Be2Te3Zn in Cc by HSE → computed minimum vertical gap between the valence and conduction bands 3.14 eV, computed band gap in the presence of spin-orbit coupling 2.46 eV, computed minimum direct band gap with spin-orbit coupling 2.90 eV
In3K3O8Pt in R-3m by r²SCAN → average Bader volume of K 18.2 Å3, average Bader volume of Pt 13.2 Å3, average Bader volume of In 12.4 Å3, average Bader volume of O 14.3 Å3
Br4Hg2InTl in P1 by r²SCAN+rVV10 → computed band gap 2.0 eV
GeSe4Tl4 in C2/c by HSE → computed band gap 1.6 eV; vs observed: GeSe4Tl4 (monoclinic): band gap = 1.6 eV
Ge3La2 in P-1 by r²SCAN → minimum Ge–Ge interatomic distance 2.52 Å, shortest La–Ge distance 3.02 Å
CuHf2Pt3 in P4mm by r²SCAN → average partial charge on hafnium by Bader partitioning 1.88 e, average partial charge on platinum by Bader partitioning -1.19 e, average partial charge on copper by Bader partitioning -0.20 e
RbAgCeBr6 in P-31c by r²SCAN+rVV10 shifted to the HSE06 gap → computed absorption threshold measured from the band-gap energy 0.09 eV, direct absorption onset at α = 10 μm⁻¹ 2.02 eV, α_dir(589 nm) 25 per μm, η_max of an ideal 0.5 μm thick solar cell (direct transitions only) 16.3 %
GaInMg2 in P4/mmm by r²SCAN → bare conduction-electron plasma energy Ep 9.51 eV, smallest principal Drude plasma energy ħω_p 9.03 eV, ħω of the lowest plasmon 12.25 eV, localized surface plasmon resonance quality factor −ε1/ε2 at 633 nm 0.38, total solar absorptance of an opaque surface 17 %, visible transmittance T_vis at a film thickness of 10 nm 13 %
Ga3Mg3Rh2 in Cmcm by r²SCAN → computed band gap 0.0 eV
F5Fr3Pd in P4/mbm by r²SCAN shifted to the HSE06 gap → index of refraction at 589 nm for light polarized perpendicular to the c-axis 1.61, refractive index at 589 nm for light polarized along c 1.63
Na2O7Pu2 in P21/m by r²SCAN+U → number of 6d electrons per plutonium atom in filled states 1.5, barycentre of the filled part of the Pu 6d band referenced to the valence band edge Ev -3.81 eV, number of 5f electrons per plutonium atom in filled states 4.8, barycentre of the filled part of the Pu 5f band referenced to the valence band edge Ev -1.74 eV, number of 2p electrons per oxygen atom in filled states 4.5, barycentre of the filled part of the O 2p band referenced to the valence band edge Ev -2.83 eV
AgAlAu in P-6m2 by r²SCAN → L* 87, a* coordinate in CIELAB color space -2, CIE 1976 b* coordinate 0.00, C* (CIELAB color) 2
AgBr5GeK2 in Cmc21 by r²SCAN + spin-orbit coupling → r2SCAN gap with SOC 2.13 eV
C11H17N5S2 in P-1 by r²SCAN+rVV10 → shortest C–H distance 1.08 Å, shortest C–N distance 1.16 Å, minimum N–N interatomic distance 1.33 Å, shortest N–S distance 1.64 Å, shortest C–S distance 1.77 Å
BaPt2Si2 in C2/m by r²SCAN → L* 72, a* coordinate in CIELAB color space -2, CIE 1976 b* coordinate 4, C* (CIELAB color) 5
Co8Ge2B3 in Pmmn by r²SCAN → average Bader volume of Co 10.1 Å3, average Bader volume of Ge 13.6 Å3, average Bader volume of B 6.8 Å3
Ge2IrLaNi in P4/nmm by r²SCAN → absorption cross section per particle volume (C_abs/V) for a small sphere immersed in water, 400 to 700 nm 15 μm²/μm³, absorption cross section per particle volume (C_abs/V) for a small sphere immersed in water, 700 to 1350 nm 6.7 μm²/μm³
FeGaO6Pt in P-31c by r²SCAN+U → bulk modulus 184 GPa
huntite (C4CaMg3O12) by r²SCAN + spin-orbit coupling → r2SCAN gap with SOC 5.69 eV
Cu4MgSr2Zn3 in P-4m2 by r²SCAN → Sr-site Vzz 1.17 ×10²¹ V/m², η of the EFG at Sr 0.03, Sr quadrupolar coupling constant CQ (absolute value) 8.64 MHz, highest NQR transition frequency for Sr 1.44 MHz, Mg-site Vzz 0.31 ×10²¹ V/m², η of the EFG at Mg 0.00
Rh2SbSn in P21/m by r²SCAN → ε2 at 3 eV excluding the intraband (Drude) term 14, ε2 at 5 eV excluding the intraband (Drude) term 12
La2RhSn4 in Amm2 by r²SCAN → C11 127 GPa, C12 39.6 GPa, C13 45.1 GPa, C22 117 GPa, C23 51.2 GPa, C33 90.2 GPa
MgZr2In5 in Pbam by r²SCAN → number of 4d electrons per zirconium atom in filled states 3.4, EF-referenced center of mass of the occupied Zr 4d partial DOS -2.22 eV, number of 5s electrons per indium atom in filled states 1.1, EF-referenced center of mass of the occupied In 5s partial DOS -6.31 eV, number of 5p electrons per indium atom in filled states 2.2, EF-referenced center of mass of the occupied In 5p partial DOS -3.69 eV
BiO6Sr2Y in Pn-3 by r²SCAN → number of 2p electrons per oxygen atom in filled states 5.1, barycentre of the filled part of the O 2p band referenced to the valence band edge Ev -1.35 eV